Compound; Symmetry; Theory; Result
rhombohedral Al2 Ga2 Pt3; R-3m; r²SCAN; "density 11.79 g cm⁻³; cohesive energy per atom 5.08 eV atom⁻¹; total density of states (TDOS) at EF 0.362 per eV per atom"
tetragonal Al2 C3 Si1 Sr1; P42/mmc; r²SCAN; "density 3.79 g cm⁻³; decomposition energy ΔEd (compound minus competing phases) 133 meV atom⁻¹; cohesive energy per atom 5.35 eV atom⁻¹"
cubic Rh1 Si2; Fm-3m; GGA-PBE; "density 5.74 g cm⁻³; decomposition energy ΔEd (compound minus competing phases) 68 meV atom⁻¹; cohesive energy per atom 5.43 eV atom⁻¹; total density of states (TDOS) at EF 0.33 per eV per atom"
YIr3B2; P6/mmm; GGA-PBEsol; "density 14.42 g cm⁻³; total density of states (TDOS) at EF 0.29 per eV per atom"
tetragonal Cl1 Eu3 O4; I-4m2; r²SCAN; "density 6.20 g cm⁻³; cohesive energy per atom 5.38 eV atom⁻¹"
cubic Co2 V1 Zn1; Fm-3m; r²SCAN; "density 8.34 g cm⁻³; decomposition energy ΔEd (compound minus competing phases) -59 meV atom⁻¹; cohesive energy per atom 4.05 eV atom⁻¹; total density of states (TDOS) at EF 0.35 per eV per atom"
rhombohedral K1 La3 P2 Te2; R-3m; r2SCAN+rVV10; "density 4.95 g cm⁻³; decomposition energy ΔEd (compound minus competing phases) 37 meV atom⁻¹; cohesive energy per atom 4.96 eV atom⁻¹"
MoRuAs2; P21/m; r²SCAN; "density 9.09 g cm⁻³; decomposition energy ΔEd (compound minus competing phases) 110 meV atom⁻¹; cohesive energy per atom 4.66 eV atom⁻¹; total density of states (TDOS) at EF 0.64 per eV per atom"
cubic Li2 Na1 Sb1; Fm-3m; r2SCAN+rVV10; "density 3.38 g cm⁻³; decomposition energy ΔEd (compound minus competing phases) -15 meV atom⁻¹; cohesive energy per atom 2.49 eV atom⁻¹"
hexagonal Cu2 Sn1; P63/mmc; r2SCAN+rVV10; "density 8.83 g cm⁻³; decomposition energy ΔEd (compound minus competing phases) 207 meV atom⁻¹; cohesive energy per atom 3.71 eV atom⁻¹; total density of states (TDOS) at EF 0.28 per eV per atom"
LiGe2N3; Cc; r²SCAN; "density 4.93 g cm⁻³; decomposition energy ΔEd (compound minus competing phases) 46 meV atom⁻¹; cohesive energy per atom 4.36 eV atom⁻¹"
orthorhombic La1 O6 Sr2 V1; Cmc21; r²SCAN; "density 4.67 g cm⁻³; decomposition energy ΔEd (compound minus competing phases) 3 meV atom⁻¹; cohesive energy per atom 6.17 eV atom⁻¹"